DFT results

HSE06 predicts that CdGaSbS [#160] has a calculated minimum direct band gap of 0.87 eV and a calculated band gap including spin-orbit coupling of 0.65 eV.

r2SCAN gives a (001) slab of ordered Ta0.5Nb0.5VNi [#38] (spin polarization neglected) a surface energy γ of 2.81 J/m².

r2SCAN predicts that Ag7Zn(P2O7)4 [#5] has an atomic volume of 12.3 Å^3/atom.

r2SCAN predicts that Os3Ir [Fm-3m] has an atomic volume of 14.6 Å^3/atom.

r2SCAN predicts that NaCaVO4 [Cmcm] has a magnetization M of 0.00 μB per atom.

r2SCAN+U gives Nd8NiGa7O24 [#2] an enthalpy of formation of -2.94 eV atom⁻¹.

r2SCAN gives a (203) slab of SrZr2N3 [#62] a work function of 2.16 eV.

r2SCAN predicts that Th2Cu2In [#65] has a modulus of rigidity of 33 GPa and a Young's modulus of 88 GPa.

r2SCAN+rVV10 gives a (11-1) slab of ZnAl2Se2S2 [#5] (remark: may be polar) a surface energy γ of 0.72 J/m².

r2SCAN+rVV10 predicts that a (001) slab of La2Mo2O9 [#1] has a surface energy γ of 0.70 J/m².

r2SCAN+rVV10 predicts that a neutral Hf monovacancy in Rb2Ag2HfSe4 [#21] has a vacancy-induced change in total magnetic moment of 0.00 Bohr magnetons.

r2SCAN, of the electrons alone, at long wavelengths predicts that Zr3SnO8 [#2] has a Δn of 0.105 and a refractive index of 2.171.

r2SCAN+rVV10 predicts that Ba2RuO3 [#71] has a magnetization M of 0.00 μB per atom.

r2SCAN+rVV10 predicts that the (311) surface of Zr4Cu2O [Fd-3m] has a surface energy γ of 2.20 J/m².

r2SCAN+U gives Sr15Cu8ZnIr8O48 [#1] an atomic volume of 12.3 Å^3/atom.

r2SCAN gives Pu2O2Te [#139] a bulk modulus of 74 GPa.

r2SCAN gives NiGa15Si16O48 [#157] (remark: the magnetic order is undecided) a magnetization M of 0.04 μB per atom.

DD-RSH-CAM with spin-orbit coupling predicts that Ga2SiTe [#122] has a calculated energy by which the lowest direct gap exceeds the band gap with the DD-RSH-CAM functional of 0.11 eV.

r2SCAN gives a (131) slab of SrSmGa3O7 [#35] (remark: may be polar) a surface energy γ of 1.28 J/m².

r2SCAN+rVV10 predicts that a (010) slab of B33 ZrNi [#63] (spin polarization neglected) has a work function of 3.72 eV.

HSE06 predicts that SrCu5P3 [#63] has a calculated VBM–CBM gap of 0.00 eV.

r2SCAN+U gives the Zn interstitial in CeMn2Ge4O12 [#125] (remark: may include the filling of a band) a binding energy of an extra zinc atom to the host lattice of 0.57 eV and a single-Zn insertion potential of 0.29 V.

r2SCAN+rVV10 gives zinc-blende MnTe a maximum local moment m_max of 4.34 Bohr magnetons, a magnetisation μ0M of 0.00 T and an energetic preference for ferromagnetism over the lowest-lying alternative ordering of -110 meV per magnetic atom. As measured, MnTe (NiAs type, P63/mmc) has an ordered moment of 5 μB (for Mn).

r2SCAN gives MnCoB [Fmmm] an atomic volume of 9.1 Å^3/atom.